DFT results

compound & system & method & remark & result \\
\hline
reaction Co(tmeda)* → Co* + tmeda* on Si-terminated CoSi2(111) & tmeda: tetramethylethylenediamine & rev-vdW-DF2 & - & d$_{TS}$(Co-N), breaking bond 2.97 Å; ν‡ (magnitude of the imaginary frequency, fixed slab) 60 1/cm; net QTAIM charge on the adsorbate in the transition state -0.22 e; zero-point energy correction to the forward activation energy -0.03 eV \\
reaction Co(CH$_3$CH(CH$_2$)NC(CH$_3$)NCH(CH$_3$)CH$_3$)* → Co* + CH$_3$CH(CH$_2$)NC(CH$_3$)NCH(CH$_3$)CH$_3$* on Al/Co-terminated CoAl(110) & - & rev-vdW-DF2 & the barrier may be far too high, as the path may not begin at the reactant's lowest pose; DFT didn't follow the whole path & d$_{TS}$(Co-N), breaking bond 2.04 Å; ν‡ (magnitude of the imaginary frequency, fixed slab) 96 1/cm; net QTAIM charge on the adsorbate in the transition state -0.90 e; zero-point energy correction to the forward activation energy -0.03 eV \\
elementary step Co(CH$_3$NC(CH$_3$)NCH$_2$)(ads) → Co(ads) + CH$_3$NC(CH$_3$)NCH$_2$(ads) on the Co(0001) surface & - & rev-vdW-DF2 & - & d$_{TS}$(Co-N), breaking bond 2.59 Å; ν‡ (magnitude of the imaginary frequency, fixed slab) 64 1/cm; net QTAIM charge on the adsorbate in the transition state -0.59 e; zero-point energy correction to the forward activation energy 0.02 eV \\
the reaction Co(iPr-amd)2* + H* → Co(iPr-amd)* + HiPr-amd* on Co/Si-terminated CoSi(100) & HiPr-amd: N,N'-diisopropylacetamidine, iPr-amd: N,N'-diisopropylacetamidinate & rev-vdW-DF2 & close to its periodic image, so may depend on the cell's size; the barrier may be far too high, as the path may not begin at the reactant's lowest pose & d$_{TS}$(Co-N), breaking bond 2.14 Å; r(N···H) of the newly forming bond in the transition structure 1.37 Å; ν‡ (magnitude of the imaginary frequency, fixed slab) 651 1/cm; net QTAIM charge on the adsorbate in the transition state -0.92 e; zero-point energy correction to the forward activation energy -0.05 eV \\